Relaxed structures from a DFT study of cyclo[CCCHCHCHCH] adsorbed on Ir(100)

They can include metastable forms and reference structures, such as a clean host or a free molecule. Learned potentials proposed many of the starting structures, and made any amorphous part.

A slab (C6H4Ir80), relaxed in rev-vdW-DF2 with the first 48 atoms held:
90
Lattice="10.9144 0 0 0 10.9144 0 0 0 25" pbc="T T F"
Ir 0 0 6
Ir 2.729 0 6
Ir 5.457 0 6
Ir 8.186 0 6
Ir 0 2.729 6
Ir 2.729 2.729 6
Ir 5.457 2.729 6
Ir 8.186 2.729 6
Ir 0 5.457 6
Ir 2.729 5.457 6
Ir 5.457 5.457 6
Ir 8.186 5.457 6
Ir 0 8.186 6
Ir 2.729 8.186 6
Ir 5.457 8.186 6
Ir 8.186 8.186 6
Ir 1.364 1.364 7.929
Ir 4.093 1.364 7.929
Ir 6.822 1.364 7.929
Ir 9.55 1.364 7.929
Ir 1.364 4.093 7.929
Ir 4.093 4.093 7.929
Ir 6.822 4.093 7.929
Ir 9.55 4.093 7.929
Ir 1.364 6.822 7.929
Ir 4.093 6.822 7.929
Ir 6.822 6.822 7.929
Ir 9.55 6.822 7.929
Ir 1.364 9.55 7.929
Ir 4.093 9.55 7.929
Ir 6.822 9.55 7.929
Ir 9.55 9.55 7.929
Ir 0 0 9.859
Ir 2.729 0 9.859
Ir 5.457 0 9.859
Ir 8.186 0 9.859
Ir 0 2.729 9.859
Ir 2.729 2.729 9.859
Ir 5.457 2.729 9.859
Ir 8.186 2.729 9.859
Ir 0 5.457 9.859
Ir 2.729 5.457 9.859
Ir 5.457 5.457 9.859
Ir 8.186 5.457 9.859
Ir 0 8.186 9.859
Ir 2.729 8.186 9.859
Ir 5.457 8.186 9.859
Ir 8.186 8.186 9.859
Ir 1.375 1.36 11.818
Ir 4.093 1.356 11.839
Ir 6.811 1.36 11.818
Ir 9.55 1.371 11.806
Ir 1.366 4.099 11.814
Ir 4.093 4.095 11.826
Ir 6.82 4.099 11.814
Ir 9.55 4.095 11.809
Ir 1.359 6.819 11.807
Ir 4.093 6.827 11.816
Ir 6.827 6.819 11.807
Ir 9.55 6.819 11.805
Ir 1.365 9.543 11.827
Ir 6.821 9.543 11.827
Ir 9.55 9.549 11.812
Ir 4.093 9.559 11.842
Ir 8.206 0.005 13.623
Ir 10.894 0.005 13.623
Ir 8.191 2.734 13.635
Ir 10.909 2.734 13.635
Ir 2.72 2.751 13.638
Ir 5.466 2.75 13.638
Ir 2.724 5.469 13.636
Ir 5.462 5.469 13.636
Ir 8.19 5.459 13.635
Ir 10.91 5.459 13.635
Ir 8.198 8.177 13.635
Ir 10.902 8.177 13.635
Ir 2.712 8.149 13.718
Ir 5.474 8.149 13.718
Ir 2.667 0.076 13.751
Ir 5.518 0.076 13.752
C 3.368 9.447 15.14
C 4.817 9.446 15.14
C 2.653 10.394 15.948
C 5.532 10.393 15.949
H 1.595 10.24 16.168
H 6.59 10.236 16.17
C 3.408 0.39 16.776
C 4.778 0.388 16.777
H 2.859 1.086 17.413
H 5.328 1.083 17.414

A slab (C6H4Ir80), relaxed in rev-vdW-DF2 with the first 48 atoms held:
90
Lattice="10.9144 0 0 0 10.9144 0 0 0 25" pbc="T T F"
Ir 0 0 6
Ir 2.729 0 6
Ir 5.457 0 6
Ir 8.186 0 6
Ir 0 2.729 6
Ir 2.729 2.729 6
Ir 5.457 2.729 6
Ir 8.186 2.729 6
Ir 0 5.457 6
Ir 2.729 5.457 6
Ir 5.457 5.457 6
Ir 8.186 5.457 6
Ir 0 8.186 6
Ir 2.729 8.186 6
Ir 5.457 8.186 6
Ir 8.186 8.186 6
Ir 1.364 1.364 7.929
Ir 4.093 1.364 7.929
Ir 6.822 1.364 7.929
Ir 9.55 1.364 7.929
Ir 1.364 4.093 7.929
Ir 4.093 4.093 7.929
Ir 6.822 4.093 7.929
Ir 9.55 4.093 7.929
Ir 1.364 6.822 7.929
Ir 4.093 6.822 7.929
Ir 6.822 6.822 7.929
Ir 9.55 6.822 7.929
Ir 1.364 9.55 7.929
Ir 4.093 9.55 7.929
Ir 6.822 9.55 7.929
Ir 9.55 9.55 7.929
Ir 0 0 9.859
Ir 2.729 0 9.859
Ir 5.457 0 9.859
Ir 8.186 0 9.859
Ir 0 2.729 9.859
Ir 2.729 2.729 9.859
Ir 5.457 2.729 9.859
Ir 8.186 2.729 9.859
Ir 0 5.457 9.859
Ir 2.729 5.457 9.859
Ir 5.457 5.457 9.859
Ir 8.186 5.457 9.859
Ir 0 8.186 9.859
Ir 2.729 8.186 9.859
Ir 5.457 8.186 9.859
Ir 8.186 8.186 9.859
Ir 1.364 1.364 11.816
Ir 4.09 1.364 11.813
Ir 6.822 1.364 11.814
Ir 9.553 1.364 11.813
Ir 1.364 4.098 11.824
Ir 4.088 4.089 11.816
Ir 6.822 4.093 11.82
Ir 9.554 4.089 11.816
Ir 1.364 6.822 11.828
Ir 4.097 6.822 11.824
Ir 6.821 6.822 11.812
Ir 9.546 6.822 11.824
Ir 1.364 9.546 11.824
Ir 4.089 9.555 11.816
Ir 6.822 9.55 11.819
Ir 9.555 9.555 11.816
Ir -0.001 0.003 13.64
Ir 2.73 0.003 13.64
Ir 5.454 0.014 13.636
Ir 8.189 0.014 13.636
Ir 2.729 2.726 13.64
Ir 5.454 2.715 13.636
Ir 8.189 2.715 13.636
Ir 10.913 2.726 13.64
Ir 2.73 5.454 13.642
Ir 10.913 5.454 13.642
Ir 2.73 8.189 13.642
Ir 10.913 8.189 13.642
Ir 5.459 5.443 13.687
Ir 8.183 5.444 13.689
Ir 5.459 8.2 13.689
Ir 8.184 8.2 13.687
C 6.821 6.094 15.21
C 6.824 7.551 15.209
H 6.824 4.308 16.46
C 6.822 5.399 16.457
C 6.819 8.246 16.456
H 6.819 9.338 16.457
C 6.821 6.116 17.64
C 6.816 7.531 17.639
H 6.824 5.582 18.591
H 6.81 8.066 18.59

A slab (C6H4Ir80), relaxed in rev-vdW-DF2 with the first 48 atoms held:
90
Lattice="10.9144 0 0 0 10.9144 0 0 0 25" pbc="T T F"
Ir 0 0 6
Ir 2.729 0 6
Ir 5.457 0 6
Ir 8.186 0 6
Ir 0 2.729 6
Ir 2.729 2.729 6
Ir 5.457 2.729 6
Ir 8.186 2.729 6
Ir 0 5.457 6
Ir 2.729 5.457 6
Ir 5.457 5.457 6
Ir 8.186 5.457 6
Ir 0 8.186 6
Ir 2.729 8.186 6
Ir 5.457 8.186 6
Ir 8.186 8.186 6
Ir 1.364 1.364 7.929
Ir 4.093 1.364 7.929
Ir 6.822 1.364 7.929
Ir 9.55 1.364 7.929
Ir 1.364 4.093 7.929
Ir 4.093 4.093 7.929
Ir 6.822 4.093 7.929
Ir 9.55 4.093 7.929
Ir 1.364 6.822 7.929
Ir 4.093 6.822 7.929
Ir 6.822 6.822 7.929
Ir 9.55 6.822 7.929
Ir 1.364 9.55 7.929
Ir 4.093 9.55 7.929
Ir 6.822 9.55 7.929
Ir 9.55 9.55 7.929
Ir 0 0 9.859
Ir 2.729 0 9.859
Ir 5.457 0 9.859
Ir 8.186 0 9.859
Ir 0 2.729 9.859
Ir 2.729 2.729 9.859
Ir 5.457 2.729 9.859
Ir 8.186 2.729 9.859
Ir 0 5.457 9.859
Ir 2.729 5.457 9.859
Ir 5.457 5.457 9.859
Ir 8.186 5.457 9.859
Ir 0 8.186 9.859
Ir 2.729 8.186 9.859
Ir 5.457 8.186 9.859
Ir 8.186 8.186 9.859
Ir 1.361 1.364 11.805
Ir 4.091 1.364 11.804
Ir 6.82 1.364 11.808
Ir 9.55 1.364 11.8
Ir 1.359 4.091 11.804
Ir 4.105 4.113 11.827
Ir 6.819 4.103 11.842
Ir 9.544 4.088 11.8
Ir 1.359 6.822 11.809
Ir 4.088 6.822 11.831
Ir 6.808 6.821 11.843
Ir 9.545 6.822 11.804
Ir 4.105 9.53 11.827
Ir 6.819 9.54 11.842
Ir 1.359 9.553 11.804
Ir 9.544 9.555 11.8
Ir 2.722 0.009 13.631
Ir 5.453 0.025 13.629
Ir 8.195 0.014 13.636
Ir 10.912 0.005 13.629
Ir 2.722 2.72 13.631
Ir 5.453 2.703 13.629
Ir 8.196 2.714 13.636
Ir 10.912 2.724 13.629
Ir 2.674 5.447 13.628
Ir 10.901 5.451 13.625
Ir 2.674 8.196 13.628
Ir 10.901 8.192 13.625
Ir 8.264 5.438 13.724
Ir 8.263 8.205 13.724
Ir 5.339 5.388 13.864
Ir 5.339 8.255 13.864
C 7.028 6.093 15.165
C 7.028 7.549 15.165
C 6.01 5.361 15.882
C 4.765 6.082 15.948
C 4.765 7.559 15.948
C 6.009 8.281 15.882
H 6.154 4.369 16.312
H 6.152 9.273 16.313
H 3.886 5.589 16.37
H 3.885 8.052 16.368

A slab (C6H4Ir80), relaxed in rev-vdW-DF2 with the first 48 atoms held:
90
Lattice="10.9144 0 0 0 10.9144 0 0 0 25" pbc="T T F"
Ir 0 0 6
Ir 2.729 0 6
Ir 5.457 0 6
Ir 8.186 0 6
Ir 0 2.729 6
Ir 2.729 2.729 6
Ir 5.457 2.729 6
Ir 8.186 2.729 6
Ir 0 5.457 6
Ir 2.729 5.457 6
Ir 5.457 5.457 6
Ir 8.186 5.457 6
Ir 0 8.186 6
Ir 2.729 8.186 6
Ir 5.457 8.186 6
Ir 8.186 8.186 6
Ir 1.364 1.364 7.929
Ir 4.093 1.364 7.929
Ir 6.822 1.364 7.929
Ir 9.55 1.364 7.929
Ir 1.364 4.093 7.929
Ir 4.093 4.093 7.929
Ir 6.822 4.093 7.929
Ir 9.55 4.093 7.929
Ir 1.364 6.822 7.929
Ir 4.093 6.822 7.929
Ir 6.822 6.822 7.929
Ir 9.55 6.822 7.929
Ir 1.364 9.55 7.929
Ir 4.093 9.55 7.929
Ir 6.822 9.55 7.929
Ir 9.55 9.55 7.929
Ir 0 0 9.859
Ir 2.729 0 9.859
Ir 5.457 0 9.859
Ir 8.186 0 9.859
Ir 0 2.729 9.859
Ir 2.729 2.729 9.859
Ir 5.457 2.729 9.859
Ir 8.186 2.729 9.859
Ir 0 5.457 9.859
Ir 2.729 5.457 9.859
Ir 5.457 5.457 9.859
Ir 8.186 5.457 9.859
Ir 0 8.186 9.859
Ir 2.729 8.186 9.859
Ir 5.457 8.186 9.859
Ir 8.186 8.186 9.859
Ir 1.373 1.364 11.841
Ir 4.084 1.364 11.838
Ir 6.824 1.364 11.826
Ir 9.556 1.364 11.816
Ir 1.357 4.092 11.827
Ir 4.089 4.083 11.818
Ir 6.828 4.091 11.814
Ir 9.547 4.098 11.807
Ir 1.364 6.822 11.812
Ir 4.1 6.822 11.806
Ir 6.824 6.822 11.809
Ir 9.548 6.822 11.805
Ir 9.547 9.545 11.807
Ir 1.357 9.551 11.827
Ir 4.089 9.56 11.818
Ir 6.828 9.552 11.814
Ir 5.479 2.737 13.638
Ir 8.198 2.733 13.636
Ir 2.734 5.478 13.623
Ir 5.463 5.463 13.635
Ir 8.188 5.462 13.635
Ir 10.906 5.469 13.635
Ir 2.734 8.165 13.623
Ir 5.463 8.18 13.635
Ir 8.188 8.181 13.635
Ir 10.906 8.174 13.635
Ir 5.479 10.906 13.638
Ir 8.198 10.91 13.636
Ir 10.878 2.746 13.718
Ir 10.878 10.898 13.718
Ir 2.805 2.79 13.751
Ir 2.804 10.853 13.751
C 1.26 0.64 15.14
C 1.26 2.089 15.14
C 2.208 2.803 15.947
C 2.208 10.839 15.948
H 2.052 3.862 16.167
H 2.052 9.781 16.168
C 3.119 0.679 16.775
C 3.119 2.049 16.775
H 3.815 0.129 17.41
H 3.816 2.6 17.41
